| formula | space group | system | method | remark | electron affinity χ [eV] |
|---|---|---|---|---|---|
| tetragonal CaNSbSr₂ (110) surface | P4/mmm, no. 123 | top layer a half layer of Sr, then CaSbN, from the bulk band edges | HSE06 | The ionisation energy lies outside the usual range, so it may be wrong | 0.81 |
| orthorhombic CaCrF₇Sr (001) surface | Pnma, no. 62 | top layer Ca, then 2 F, from the bulk band edges | r2SCAN+U | - | 1.14 |
| Sr2Cu3O4Cl2 | I4/mmm | (112) surface, ending in Cu2O2 over Sr, from the bulk band edges | HSE06 | - | 2.30 |
| wurtz-stannite AgCd2GaSe4 | Pmn21 | (100) surface, ending in Se over 2 Cd, from the bulk band edges | r2SCAN+rVV10 | - | 4.83 |
| monoclinic Hf₃N₂O₃ (010) surface | Cm, no. 8 | top layer Hf3N2O3, then Hf3N2O3, from the bulk band edges | r2SCAN | - | 1.89 |
| orthorhombic Gd₅La₃O₁₂ (011) surface | I2₁2₁2₁, no. 24 | top layer GdO₂, then O and 2 La, from the bulk band edges | r2SCAN | - | 0.56 |
| rhombohedral calcium titanium phosphate (0001) surface | R3̄, no. 148 | top layer Ti, then 3 O, from the bulk band edges | HSE06 | - | 5.15 |
| CuAl2Si2O7F2 | Pnma | (010) surface, ending in F over Al, from the bulk band edges | r2SCAN | - | 7.32 |
| monoclinic K₄Mo₂O₆S₂·3H₂O (110) surface | C2/c, no. 15 | top layer H, then O, from the bulk band edges | r2SCAN | - | 2.47 |
| tetragonal CuInMg₂S₄ (110) surface | I4̄2m, no. 121 | top layer CuInS₂, then S, from the bulk band edges | HSE06 | - | 3.95 |
| monoclinic BiCaCuS₃ (001) surface | P2₁/m, no. 11 | top layer S, then S and Bi, from the bulk band edges | HSE06 | - | 3.44 |
| orthorhombic BiMg₂O₆P (221) surface | Cmcm, no. 63 | top layer O, then O, from the bulk band edges | HSE06 | - | 2.75 |
| HfZrO4 | P21 | (001) surface, ending in O over O and Zr, from the bulk band edges | HSE06 | - | 2.85 |
| corundum-type Mg₄O₉Ta₂ (101̄0) surface | - | top layer Mg₂O₂, then O, from the bulk band edges | HSE06 | - | 1.17 |
| orthorhombic GeHg₂O₄ (100) surface | Fddd, no. 70 | top layer 2 O, then Hg₂Ge, from the bulk band edges | HSE06 | - | 5.24 |
| tetragonal Rh₅Sb₅Ta₄ (120) surface | I4̄, no. 82 | top layer Rh5Sb5Ta4, then Rh5Sb5Ta4, from the bulk band edges | HSE06 | - | 3.42 |